First-principles data

compound; system; method; remark; quadrupole coupling C_Q of ²H [MHz]; field-gradient asymmetry η
amorphous InGaZnO4; "H atom (neighbours Ga at 1.59 Å (which has 3 O), Ga at 2.07 Å (4 O); nearest O at 2.56 and 2.56 Å) at interstitial H (charge -1; as H on metal; nearest metals Ga at 1.6 Å, Ga at 2.1 Å, Zn at 3.3 Å, In at 3.3 Å and Ga at 3.3 Å)"; LAK on r2SCAN geometries; "such values missed their lab check, which had only other elements; a learned potential made the glass; usually not the lowest form at this charge"; 0.065; 0.28